optB88-vdW predicts that a (001)-oriented surface of tetragonal CaNi4Sn6 (I-42m) (14.0 Å film) has a density of states within about 0.2 eV of the Fermi level of 0.486 states/eV per atom.